At the DFT (r2SCAN) level, Co occupying an interfacial Si site in the coincidence-matched Si-terminated CoSi2(111)/Ru(0001) heterostructure (most stable site, one antisite atom per 0.86 nm², matched at 7:13 surface cells, rotated by 5.2°, Ru strained by 2% and 2%) (remark: an idealized interface, with no sites tried inside the Ru) shows a shortest Co-Si interatomic distance around the antisite of 2.30 Å, a nearest-neighbor Co-Co separation around the Co antisite of 2.55 Å, a q_Bader(Co antisite) of -0.26 e, a Hirshfeld magnetic moment of the Co antisite of 0.00 μB and a volume of the Voronoi cell centered on the antisite Co atom of 10.8 Å3.
According to a mean-field microkinetic model on RPBE//rev-vdW-DF2 (worse than guessing on published processes), thermal ALD of Mo on Mo(110) using Mo(PF3)6 and HCOOH (doses: 10 Pa for 2 s then 100 Pa for 10 s, with 5 s purges) (remark: this model missed its lab check; saturation is unsure, as dense layers rebuild the surface; no growth of Mo, with solid Mo4O11 favoured; that may be false, as this functional puts deposition too far uphill) has a net Mo loading per cycle at T = 100 °C of 0.00 atoms/nm², a net Mo loading per cycle at T = 300 °C of 0.00 atoms/nm² and a net Mo loading per cycle at T = 400 °C of 0.00 atoms/nm².
At the ωB97M-V//ωB97X-D3(BJ) level, gaseous CoCp(OH2) (name: aqua(cyclopentadienyl)cobalt) shows a spin multiplicity of the ground state of 3.
According to r2SCAN+rVV10, a vacancy of O at the 180° domain wall on (100) in polar orthorhombic (Pca21) HfO2 (with the tetragonal pattern kept and the polar layers in register, charge +2, defect at (0.25, 0.75, 0.25) of the non-polar parent's cell, 3-fold O site, one defect per 51 Å² of wall) (remark: not checked against measurements; the defect changes its form as the wall passes; uncorrected for its images' field, which can attract the wall) has an absolute domain-to-domain energy difference of the defect of 0.007 eV.
At the ωB97M-V//r2SCAN+rVV10 level, RuCpEt(CO)2 adsorbed on Si(100)-(2×1), with one OH and one H on each dimer, and every OH on the same side of the row (coverage 0.85 per nm², intact) (remark: not checked against measurements) shows an energy of adsorption, negative when adsorption is favorable of -0.68 eV.
At the DD-PBE0 on HSE06 geometries level, a V_Ga center in monoclinic Ga2O3 (charge +1, spin 1, on the Ga site with 4 O at a mean 1.84 Å, about C1 symmetry, nucleus: Ga with 6 O at 1.91 to 2.17 Å, 4.48 Å from the atom with the most spin) (remark: a lower, rearranged state exists; the state is in doubt) shows a ⁶⁹Ga quadrupole coupling constant of 25.3 MHz and a N↑ − N↓ in the atom's Voronoi cell of -0.001 electrons.
According to hybrid DFT (HSE06), an I_Se center in 2H-WSe2 (P63/mmc) has a distance between I and its nearest neighbor W in the 0 charge state of 2.74 Å and an off-center distance of the I dopant, charge state 0 of 0.27 Å.
According to r2SCAN+rVV10, (Ca, Si)-codoped w-AlN with Ca on 8.33% and Si on 8.33% of cation sites ((0001) film at 0% biaxial strain, one quasi-random Al40Ca4Si4N48 cell) has a mean Born effective charge of aluminum at right angles to the c axis of 2.55 e, a Z*33(Al), mean, with axis 3 along c of 2.69 e, a mean Born effective charge of calcium at right angles to the c axis of 2.16 e, a Z*33(Ca), mean, with axis 3 along c of 2.22 e, a mean Born effective charge of silicon at right angles to the c axis of 3.10 e and a Z*33(Si), mean, with axis 3 along c of 3.31 e.
At the scalar-relativistic r2SCAN level, an isolated pair of neutral Ca and Xe atoms (lowest electronic state found, positive if the Xe end is positive) shows a dipole moment μ at an interatomic distance of 0.6 Å of -4.40 D, a dipole moment μ at an interatomic distance of 0.7 Å of -2.40 D, a dipole moment μ at an interatomic distance of 0.8 Å of -1.75 D, a dipole moment μ at an interatomic distance of 0.9 Å of -1.75 D, a dipole moment μ at an interatomic distance of 1 Å of -1.40 D and a dipole moment μ at an interatomic distance of 1.1 Å of 1.13 D.
According to LDA on r2SCAN+rVV10 geometries, the (110) 180° domain wall in tetragonal BaTiO3 (with a and b clamped to SrTiO3) (remark: not checked against measurements; may not be converged with the cell's length) has an Ea for one-step motion of the whole domain wall, per unit area of 63.2 mJ/m².
At the transition-state theory on optB88-vdW//r2SCAN+rVV10 level, the reaction [C5H4N]* + MoO2Cl2 → Cl* + [C5H4N]MoO2Cl* at a full inhibitor layer of pyridine (bound by pyridine → C5H4N* + ½ H2; 4.5 per nm²) on clean TiN(100) (1.78 nm² cell, gas at 10 Pa) (remark: not checked against measurements; from a constrained structure, not a true saddle; the adsorbed precursor is ionized, so this holds only at about one per cell; the top may be a constrained point on the way into the layer; with estimated vibrations) shows a log10 k_fwd (k_fwd in s⁻¹, adsorbed reactant) at 400 °C of -4.9.
According to harmonic transition-state theory on RPBE//rev-vdW-DF2, the reaction SiClI2* → SiI2* + Cl* on Co/Si-terminated CoSi(100) has a log10 of the forward rate coefficient in s⁻¹ at 200 °C of 6.6, a log10 of the forward rate coefficient in s⁻¹ at 300 °C of 7.6, a log10 of the forward rate coefficient in s⁻¹ at 400 °C of 8.4 and a log10 of the reverse rate constant in s⁻¹ at 300 °C, per site at unit coverages of 7.2.